Calculated properties

* TaVSi2As2 (space group P4mm): DFT (r2SCAN) density of states within about 0.4 eV of the Fermi level 0.243 states/eV per atom
* Fe4YbGe2 (space group P42/mnm, tetragonal), (100) surface, slab thickness = 7.1 Å: PBEsol+SOC (remark: 4f levels left out) theoretical band gap 0.0 eV
* Sr2SbSnP (space group P21/m, monoclinic), (010) surface, slab thickness = 4.4 Å: DFT (r2SCAN) theoretical band gap 0.8 eV
* Ru2ZrSiGe (space group I4mm, tetragonal): DFT (r2SCAN) transverse speed of sound in a polycrystal 3.066 km/s, elastic Debye temperature 405.6 K